Calculated properties

- ordered NiGe₀.₂₅Si₀.₇₅ (space group Amm2): PET-OMat-S (machine-learned potential) bulk modulus 161 GPa